gaseous SnH2(SH), name: dihydrido(sulfanyl)tin by ωB97M-V//ωB97X-D3(BJ) (remark: not checked against measurements) -> adiabatic ionization energy 7.27 eV
regular In-O bond near the a-Al2O3/a-InGaZnO4 interface, 2.0 Å into the amorphous InGaZnO4 from interface 1, total charge 0, reaction: In-O + NH3 → In-NH2 + H-O by r²SCAN+rVV10 (remark: one path at one site in one model; the bonds that change differ from those named; an end point may not be fully relaxed; the path dips below its end; not checked against measurements) -> ΔE = E_final − E_initial 0.38 eV
zinc blende AlAs in F-43m, No. 216, O_{As} center, lowest-energy configuration for each charge state by DD-r²SCAN (remark: not checked against measurements) -> relaxation volume in charge state 0 -21.7 Å3, dE_f/dε for biaxial strain in the (001) plane, tension positive, q = 0 111 meV/%, strain derivative of the defect formation energy for uniaxial stress along [110] (tensile strain positive), charge state 0, minimum over defect orientations 7 meV/%, rate of change of the formation energy with uniaxial-stress tensile strain along [110], q = 0, highest value over orientations 102 meV/%
gaseous PtI⁺, triplet, cation of: platinum monoiodide by ωB97X-D3(BJ) (remark: the ion may have a lower form) -> Pt–I distance 2.437 angstrom
aqueous half-reaction [MoOF3(OH)2]²⁻ + H⁺ + e⁻ ⇌ [MoF3(OH)3]²⁻ by LC-ωPBE-D3(BJ)/SMD//B3LYP-D4 with no outer waters (remark: the same calculation in ωB97M-V/SMD missed its lab check; the method's mean absolute error on like measurements is 0.44 V; a species may have a lower form) -> standard reduction potential on the SHE scale -0.23 V
amorphous indium gallium zinc oxide with an atomic ratio of In:Ga:Zn = 2:2:1, Zn atom (neighbours O at 1.88, 2.01 and 2.14 Å; H at 1.61 Å; nearest metal In at 3.27 Å; 1.61 Å from the defect) at interstitial H (charge -1; as H on metal; nearest metals Zn at 1.6 Å, In at 2.1 Å, Ga at 2.7 Å, In at 2.8 Å and In at 3.3 Å) by LAK ΔSCF on r²SCAN geometries (remark: not checked against measurements; a learned potential made the glass; usually not the lowest form at this charge; includes a lasting rearrangement of the glass; without the cell's charged background, about 0.2 eV higher per unit of positive charge) -> Zn 2p core-level binding energy shift relative to the Zn average in the defect-free film -0.16 eV
the gas-phase dissociative electron attachment e⁻ + MoCl4(OMe) → MoCl4 + OCH3⁻ by B2GP-PLYP-D3(BJ)//ωB97X-D3(BJ) (remark: not checked against measurements) -> E_th (thermochemical, 0 K) 0.98 eV
hydroxylated α-Al2O3(0001) surface with 15.3 bridging OH groups per nm², surface O atom (bonded to 2 Al, and to Si of the adsorbate; accepting an H bond from O; 0.2 Å above the adsorbate-free surface's top heavy atom) beside the adsorbed product of the step O-H* + Si(nPr)Cl3 → O-Si(nPr)Cl2* + HCl, surface concentration Γ = 0.73 nm⁻² by r²SCAN on r²SCAN+rVV10 geometries (remark: the product may have lower forms) -> ground-state partial charge on O from Bader analysis -1.62 e, final-state Bader charge of O, including the core-hole charge -0.93 e
gas-phase reaction Al(C2H5)2(acac) → Al(C2H5)(acac) + C2H5, acac: acetylacetonate by ωB97M(2)//PBE0-D3(BJ) (remark: not checked against measurements) -> molar reaction enthalpy at 298 K 316.9 kJ/mol
amorphous InGaZnO4 (cooled at 3 K/ps), Zn atom (bonded to 5 O at 1.93 to 2.21 Å), defect-free, quenched sample 5 by r²SCAN with semicore states (remark: such values missed their lab check; a learned potential made the glass) -> C_Q (e²qQ/h) of ⁶⁷Zn -18.3 MHz
amorphous In-Ga oxide (In:Ga = 2:1), O atom (bonded to 3 In and 1 Ga; 2.58 Å from the defect) at interstitial H (charge -1; as a hydroxyl; nearest metals In at 2.4 Å, In at 2.5 Å, In at 2.6 Å, Ga at 2.8 Å and In at 3.1 Å) by r²SCAN (remark: not checked against measurements; a learned potential made the glass; the structure isn't a minimum in HSE06; it may ionize in a larger cell; metals trap two of the electrons, and in HSE06 such forms are almost never as stable as charge +1; without the cell's charged background, about 0.2 eV higher per unit of positive charge; with the core hole its sign may differ) -> ΔE_B(O 1s, initial state) with respect to the pristine-film O average -0.23 eV, ΔE_B(O 1s, initial state) with respect to the same site in the defect-free cell -0.31 eV
gaseous ZnEt2(OMe2)⁺, doublet, cation of: (dimethyl ether)diethylzinc by ωB97X-D3(BJ) -> zero-point energy 5.717 eV
clean Co(0001) surface, S atom (in C4H9S; bonded to C, and to 3 Co of the surface) of reacted BuSH (split into C4H9S (on Co) and H (on Co)), surface concentration Γ = 1.19 nm⁻² by r²SCAN on r²SCAN+rVV10 geometries (remark: other products may be lower) -> ground-state partial charge on S from Bader analysis -0.47 e, final-state Bader charge of S, including the core-hole charge -0.40 e, Bader electron gain ΔN of the adsorbate in response to core ionization (overestimates the transferred charge) 0.78
Nb2N in P-31m, No. 162, Ru diffusing interstitially by r²SCAN (remark: not checked against measurements; a lower, disordered structure isn't counted) -> migration energy in the (001) plane 0.47 eV, 3D migration barrier 1.30 eV, formation energy of the highest transition state for Ru migration, referenced to bulk Ru 6.37 eV
amorphous indium gallium zinc oxide with an atomic ratio of In:Ga:Zn = 1:3:6, O atom (bonded to 1 Ga and 3 Zn; 2.81 Å from the defect) at an O vacancy (charge 0; the missing O was bonded to 1 Ga and 2 Zn; nearest metals Ga at 1.5 Å, Zn at 1.6 Å, Zn at 2.6 Å, Ga at 2.9 Å and Zn at 3.7 Å) by r²SCAN (remark: not checked against measurements; a learned potential made the glass; includes a lasting rearrangement of the glass; with the core hole its sign may differ) -> ΔE_B(O 1s, initial state) with respect to the pristine-film O average 0.06 eV, ΔE_B(O 1s, initial state) with respect to the same site in the defect-free cell -0.18 eV
tetragonal (P42/nmc) HfO2:La with La at a cation-site fraction of 6.25% and compensating V_O at an O-site fraction of 1.56%, -1% biaxial strain relative to the polar phase's (001) plane, lowest-energy orientation for this phase, one Hf30La2O63 SQS cell by r²SCAN+rVV10 (remark: not checked against measurements; the tetragonal cell is distorted, and is tetragonal only on average) -> min(a_pc, b_pc, c_pc) 4.993 angstrom, median of the three pseudocubic lattice parameters 5.150 angstrom, longest cell edge in the pseudocubic setting 5.211 angstrom
(0001) face of beta-Si3N4 bearing 6.0 fluorine atoms and 6.0 NH per square nanometer, ligand transfer F* + Sn(acac)2 → acac* + SnF(acac), which hands acac to a top Si atom (originally bonded to 3 N and 1 F), lateral cell area of 1.50 nm² by rev-vdW-DF2//r²SCAN+rVV10 (remark: r2SCAN+rVV10 missed its lab check on barriers; a lower path may exist) -> energy barrier from the adsorbed state 2.01 eV, ΔE_TS (relative to the separated reactants) 1.42 eV, transition-state energy relative to the adsorbed products 1.55 eV, overall activation barrier including product desorption (maximum energy increase from any state to a subsequent one) 2.01 eV
amorphous In-Ga-Zn oxide (In:Ga:Zn = 4:2:3), In atom (with a share of the trapped electrons; neighbours O at 2.16, 2.18, 2.25 and 2.38 Å; nearest metal Zn at 2.70 Å; 5.1 Å from the defect) at interstitial H (charge -1; as a hydroxyl; nearest metals In at 2.4 Å, In at 2.5 Å, Ga at 2.9 Å, Ga at 2.9 Å and In at 3.1 Å) by r²SCAN (remark: a learned potential made the glass; it may ionize in a larger cell; metals trap two of the electrons, and in HSE06 such forms are almost never as stable as charge +1; includes a lasting rearrangement of the glass) -> additional s electron count in the atom's sphere compared with its defect-free value 0.18
gaseous AlH(nPr), name: hydrido(propyl)aluminium by r²SCAN-D4//ωB97X-D3(BJ) -> adiabatic ionization energy 6.33 eV
Re7B3 in P63mc, r2SCAN structure by LAK -> Fermi velocity averaged over the Fermi surface 3.29 ×10⁵ m/s
diamond cubic Si in Fd-3m, No. 227, Ni_{Si} center, lowest-energy configuration for each charge state by HSE (remark: the spin is unsure) -> charge-state transition level (-/2-) referenced to the VBM 1.03 eV, pressure coefficient of the energy separation from the VBM up to the (-1/-2) level 15 meV/GPa, pressure dependence of the (-1/-2) level depth below E_C, d(E_C − E_T)/dP -33 meV/GPa [measured: Si (Fd-3m): defect level above the valence band 0.76 eV (for Ni, acceptor, second of two levels)]
clean Mo(110) surface, reaction MoCp2H2 → C10H11Mo* + H* (by C-H scission; MoCp2H2 = bis(cyclopentadienyl)dihydridomolybdenum) at a full inhibitor layer of acetylacetone (enol) (bound by Hacac → C5H7O2* + ½ H2; 3.3 per nm²), less one molecule per cell,, 1.54 nm² supercell, gas pressure 10 Pa by transition-state theory on optB88-vdW//r²SCAN+rVV10 (remark: not checked against measurements; the top may be a constrained point on the way into the layer; with estimated vibrations) -> Arrhenius E_a of the reaction from the adsorbed state at 250 °C 1.94 eV, common logarithm of the forward reaction rate coefficient (per second, from the adsorbed state) at 250 °C -6.8, common logarithm of the rate coefficient for the reverse process (per second) at 250 °C 9.2, log10 of the reaction probability per surface collision at 250 °C -16.0
regular Si-Si bond near the SiO2/strained-Si0.5Ge0.5(001) interface (lattice-matched in plane to Si), 1.6 Å into the Si0.5Ge0.5 from interface 1, at a site bonded to 1 Ge + 1 O + 2 Si by HISS (remark: one site in one model; one charge is only metastable; the same calculation in HSE06 missed its lab check) -> +1/0 CTL relative to the Si0.5Ge0.5 VBM -1.30 eV
aqueous oxidation of the Si-Si bond of SiH2(OH)-Si(GeH3)3 (a cluster model of SiGe) by peracetic acid, 3 additional explicit water molecules, 1 M etchant, stepwise oxidation by r²SCAN-D4/SMD//B3LYP-D4 (remark: this method missed its lab check; in ωB97M-V/SMD it lies below a neighboring minimum, so is no barrier from that side) -> Gibbs energy change at 25 °C on going from the separated reactants to transition state 1 (Si-O formation accompanied by 2 H transfers) 53.7 kJ/mol
Ti(OiPr)4 adsorbed on hydroxylated anatase TiO2(001), with 4.7 terminal OH per nm², adsorbed as the whole molecule, 0.39 per square nanometre by r²SCAN+rVV10 (remark: the real surface's reconstruction is left out) -> distortion energy of the surface on adsorption 1.62 eV, adsorbate deformation energy 1.15 eV, adsorbate-surface interaction energy relative to the deformed fragments -4.67 eV, dispersion component of the adsorption energy from the nonlocal correlation functional -1.05 eV
complex formed between MoO2I2 and SiCl3 prior to the gas-phase abstraction yielding MoO2I and SiCl3I, total electron spin 1/2 by PBE0-D3(BJ)//ωB97X-D3(BJ) (remark: not checked against measurements) -> enthalpy minus the summed enthalpies of the isolated reactants, all at 298 K -29.0 kJ/mol
five-coordinate site of GaF3(01-12), ligand transfer F* + BCl3 → Cl* + BFCl2, which hands Cl to a top Ga atom (originally bonded to 5 F), lateral cell area of 2.01 nm² by r²SCAN+rVV10 -> zero-point energy change upon adsorption prior to reaction 0.03 eV
HF-induced Si–O bond breaking in SiF3-OAs(OH)2, a model compound for arsenic-doped oxide (AsSG), in water, explicit solvation by 3 further H2O, 1 mol dm⁻³ etchant, associative mechanism as an alternative to the lowest route found by PBE0-D3(BJ)/SMD//B3LYP-D4 (remark: this method missed its lab check; a structure keeps a stray imaginary mode) -> effective activation Gibbs energy at 25 °C (maximum rise above the lowest preceding minimum, reactants included) 42.0 kJ/mol
anatase-phase TiO2 in which 2 Al and 1 Mo replace Ti atoms in a cell of 8 formula units, lowest-energy configuration found, relaxed to zero stress, space group Cm by DD-PBE0 on r²SCAN+rVV10 geometries (remark: not checked against measurements) -> calculated VBM–CBM gap 3.5 eV
clean (100) surface of TiN, reaction Mo(C6H6)2 → C12H11Mo* + H* (by C-H scission, with the H going to the surface's N), 1.16 nm² supercell, gas pressure 10 Pa by transition-state theory on r²SCAN+rVV10 (remark: this method missed its lab check on sticking probabilities; with estimated vibrations) -> log₁₀ of the Arrhenius prefactor for the surface reaction starting from the adsorbed state, in s⁻¹, at 250 °C 12.4, common logarithm of the forward reaction rate coefficient (per second, from the adsorbed state) at 250 °C 2.4
SiO2 with an amorphous structure, one Kr atom, at the migration bottleneck of one glass model, inside a ring with 9 Si and 9 O members, centred 2.58 Å from the nearest atom before gas insertion, tightest contact 2.84 Å from guest Kr to host O by r²SCAN+rVV10 (remark: not checked against measurements; a learned potential made the glass) -> permeation activation energy E_P (maximum along the most favorable pathway through the glass, measured from the free gas) 0.33 eV, bottleneck energy of the easiest diffusion path through the glass, relative to the most stable site 0.62 eV, ΔZPE (permeation barrier) 0.01 eV
tetragonal WSi2 in I4/mmm, No. 139, geometry optimized at the r²SCAN level by PBEsol + Boltzmann transport with a constant relaxation time (remark: the same calculation in r2SCAN missed its lab check on Hall coefficients for a constant mean free path) -> weak-field ordinary Hall coefficient at 295 K with the magnetic field along the a axis -7.27 ×10⁻¹⁰ m³/C, low-field ordinary R_H (295 K, H ∥ c) 35.6 ×10⁻¹⁰ m³/C, direction-averaged ordinary low-field Hall coefficient R_H at 295 K (negative for electrons) 7.03 ×10⁻¹⁰ m³/C